Simulation summary

With HSE06, we obtain for an O vacancy with added N near the interface of amorphous SiO2 on amorphous InGaZnO4 (model 2) (0.5 Å into the amorphous SiO2 from interface 2) (remark: one site in one model; includes a wider rearrangement of the stack; an unsure charge correction; this method missed its lab check) a trap energy ET − EV for the +4/+3 transition, with respect to the a-InGaZnO₄ valence band of 0.91 eV.